DFT results

According to r2SCAN+rVV10, the etch step (*Ge)SiH2F → *GeH + SiHF(g) (SiHF leaving) on slab of Ge(111) whose top-layer atoms are each capped with one H (lateral cell size: 1.25 nm²) has a length of the new Ge-H bond in the product of 1.54 Å.